{"formula": "Si (elemental silicon)", "case": "C_{Si}–Sb_{Si} pair, charge 0, C3v symmetry, local vibrational mode: the only one, 2-fold degenerate", "xc": "RPBE at r2SCAN's lattice", "vibrational wavenumber in the harmonic approximation using a cell with 64 sites and a single k point [cm⁻¹]": 658}
{"formula": "α-cristobalite SiO2(101) with a single-silanol density of 4.9 nm⁻²", "case": "band of the bend of CH bonded to two C and Hf (mixed with the C-C stretch of CH bonded to two C and Hf; the 4th highest in wavenumber of 6 such; 2 modes per cell) at the reacting site after the step O-H* + HfCp(NMe2)3 → O-Hf(C5H5)(NMe2)2* + HNMe2, simulation cell of 1.6 nm²", "xc": "GGA-PBEsol", "remark": "such values missed their lab check in r2SCAN+rVV10; the product may have lower forms", "intensity-weighted mean harmonic frequency [cm⁻¹]": 1007}